formula, space group, system, theory, result
MoW5(010) surface, Cmmm, 20.2 Å film, GGA-PBE, average nearest-neighbour interatomic distance 2.725 angstrom; film thickness t from the outermost nuclear positions 17.88 angstrom; shortest nearest-neighbor distance 2.682 angstrom
MgZn2-type BaMg2(10-10) surface, -, 11.4 Å film, r²SCAN, average nearest-neighbour interatomic distance 3.311 angstrom; film thickness t from the outermost nuclear positions 9.686 angstrom; shortest nearest-neighbor distance 3.053 angstrom
W2GeSi3(010) surface, Cmmm, 4.0 Å film, GGA-PBEsol, average nearest-neighbour interatomic distance 2.509 angstrom; film thickness t from the outermost nuclear positions 2.771 angstrom; shortest nearest-neighbor distance 2.413 angstrom
LaMn2Si2(101) surface, I4/mmm, 7.5 Å film, GGA-PBE, average nearest-neighbour interatomic distance 2.475 angstrom; film thickness t from the outermost nuclear positions 6.212 angstrom; shortest nearest-neighbor distance 2.300 angstrom
TaNb2N3(010) surface, Cm, 5.9 Å film, GGA-PBEsol, average nearest-neighbour interatomic distance 2.097 angstrom; film thickness t from the outermost nuclear positions 4.239 angstrom; shortest nearest-neighbor distance 2.026 angstrom
Mg2CdZnO4(11-20) surface, R-3m, 7.7 Å film, GGA-PBEsol, average nearest-neighbour interatomic distance 2.072 angstrom; film thickness t from the outermost nuclear positions 6.396 angstrom; shortest nearest-neighbor distance 1.985 angstrom
MoGeSi, I4mm, "(110) surface, 9.3 Å film", GGA-PBE, average nearest-neighbour interatomic distance 2.565 angstrom; film thickness t from the outermost nuclear positions 7.180 angstrom; shortest nearest-neighbor distance 2.517 angstrom
SnS2, Fd-3m, "(001) surface, 5.3 Å film", r²SCAN, average nearest-neighbour interatomic distance 2.474 angstrom; film thickness t from the outermost nuclear positions 2.965 angstrom; shortest nearest-neighbor distance 2.459 angstrom
indium antimonide (InSb), Pmmn, "(010)-oriented surface, 12.2 Å film", GGA-PBE, average nearest-neighbour interatomic distance 2.975 angstrom; film thickness t from the outermost nuclear positions 9.237 angstrom; shortest nearest-neighbor distance 2.963 angstrom
TaMn, Cmmm, "(100) surface, 6.4 Å film", GGA-PBE, average nearest-neighbour interatomic distance 2.556 angstrom; film thickness t from the outermost nuclear positions 4.984 angstrom; shortest nearest-neighbor distance 2.477 angstrom
ZrCrCN(11-20) surface, P3m1, 6.0 Å film, GGA-PBEsol, average nearest-neighbour interatomic distance 1.905 angstrom; film thickness t from the outermost nuclear positions 4.638 angstrom; shortest nearest-neighbor distance 1.816 angstrom
ZrGeTe(100) surface, P4/nmm, 3.8 Å film, GGA-PBE, average nearest-neighbour interatomic distance 2.741 angstrom; film thickness t from the outermost nuclear positions 3.599 angstrom; shortest nearest-neighbor distance 2.497 angstrom
GeNiSi, F-43m, "(110) surface, 3.9 Å film", GGA-PBEsol, average nearest-neighbour interatomic distance 2.321 angstrom; film thickness t from the outermost nuclear positions 2.142 angstrom; shortest nearest-neighbor distance 2.281 angstrom
NiZnInSb(11-20) surface, P3m1, 8.5 Å film, GGA-PBE, average nearest-neighbour interatomic distance 2.547 angstrom; film thickness t from the outermost nuclear positions 6.610 angstrom; shortest nearest-neighbor distance 2.509 angstrom
CaF2-type nickel disilicide(110) surface, -, 3.8 Å film, GGA-PBEsol, average nearest-neighbour interatomic distance 2.291 angstrom; film thickness t from the outermost nuclear positions 2.013 angstrom; shortest nearest-neighbor distance 2.291 angstrom
TiSi, -, "(010) film, about 9 Å thick, with C for the outermost Si", GGA-PBE, average nearest-neighbour interatomic distance 2.139 angstrom; distance between the outermost atomic planes 6.778 angstrom; nearest-neighbor distance between a substituted site and the rest of the film 1.947 angstrom